DFT results

LaCoAs2(101) slab (P4/nmm), 10.9-Å-thick slab / PBEsol / magnetization M: 0.00 μB/atom
L12 Fe3Ni(111) slab (Pm-3m), 8.0-Å-thick slab / WC / N(E) within ~0.2 eV of EF: 1.342 states/eV per atom / spin polarization ratio near the Fermi energy: -10.00 % / largest atomic spin magnetic moment: 2.574 μ_B
MgSO4(110) slab (I4_1/amd), 9.3-Å-thick slab / HSE06 / E_vac − E_CBM: 2.12 eV
Sr2HfPtO6 (C2/m), neutral antisite Pt on the Sr sublattice, 30-atom supercell, referenced to the pure elements / r2SCAN+D3(BJ)-ATM (remark: doubtful: it includes the strain energy of another functional's geometry) / ΔEf: 8.50 eV
V5Cr4(100) slab (I4/mmm), 8.7-Å-thick slab / r2SCAN+rVV10 / specific surface energy: 4.00 J/m^2
CaCuO2(001) slab (Cmcm), 3.8-Å-thick slab / PBEsol / E_vac − E_CBM: 4.28 eV
In5AlAs6 (P31m), neutral vacancy on the In sublattice (site 1 of 2), 36-atom supercell, referenced to the pure elements / r2SCAN (remark: doubtful) / ΔEf: 3.86 eV
Ru3Ir2NiAl2(110) slab (P4/mmm), 9.6-Å-thick slab / r2SCAN / N(E) within ~0.2 eV of EF: 0.871 states/eV per atom
MgZnCdS2Se (Cc) / SCAN / optical transition energy (median): 6.473 eV
B1 YS / LDA / ΔEf: -2.29 eV per atom
BaInGe (P3m1) / r2SCAN / a-axis lattice constant: 4.587 angstrom / c: 5.226 angstrom
ordered PtGe0.5Si0.5 (Pmc2_1), neutral vacancy on the Ge sublattice (site 1 of 2), supercell of 32 atoms / HISS / N(E) within ~0.4 eV of EF: 0.194 states/eV per atom
Zn2SiF8 (C2/m) / HSE06 / shortest nearest-neighbor distance: 1.686 angstrom
NbRuRhAl, thin (110)-oriented layer, roughly 8 Å in thickness, outermost Al sites occupied by Cu / HSE06 / WF: 4.50 eV
tetradymite-type Sb2SeTe2, Mn substituting for Sb, substituted fraction x = 1/14 / PBEsol+SOC / total spin magnetic moment of the cell: 4.042 μ_B / largest atomic spin magnetic moment: 3.829 μ_B / largest absolute orbital contribution to an atom's magnetic moment: 0.043 μ_B
FePd2Pt2 (Cm) / r2SCAN / ΔEf: -0.17 eV per atom
ordered GaTe0.625Se0.125S0.25 (Pm) / r2SCAN+D3(BJ) / effective mass of electrons: 0.32 mₑ
Sc5In2Al (Fmmm) / HSE06 / N(E) within ~0.4 eV of EF: 0.741 states/eV per atom
Pb3CdSeTe3 (Cm) / HSE06 / shortest nearest-neighbor distance: 2.750 angstrom
V11W2 (R-3m), neutral W vacancy, 52-atom cell / r2SCAN / N(E) within ~0.4 eV of EF: 1.021 states/eV per atom
ScTiAl6 (P4/mmm) / HSE06 / N(E) within ~0.4 eV of EF: 0.326 states/eV per atom
PtCu5(001) slab (P2/m), 18.7-Å-thick slab / r2SCAN / average nearest-neighbour interatomic distance: 2.524 angstrom / vertical distance between the film's topmost and bottommost nuclei: 16.73 angstrom / shortest nearest-neighbor distance: 2.492 angstrom
CuAl2-type FeSn2, Ti substituting for Fe, substituted fraction x = 1/8 / PBEsol (remark: not the ground state) / N(E) within ~0.4 eV of EF: 0.655 states/eV per atom / spin polarization ratio near the Fermi energy: -29.76 % / total spin magnetic moment of the cell: 9.814 μ_B / largest atomic spin magnetic moment: 1.878 μ_B
Ag2HgSiS3Se(010) slab (Cm), 11.8-Å-thick slab / HSE06 / calculated smallest valence-to-conduction band gap at the same k-point: 1.952 eV